When PbZrO4 [P2/c] is calculated with HSE06 hybrid DFT, the calculated E_g (direct) is 3.45 eV and the calculated band gap including spin-orbit coupling is 3.31 eV.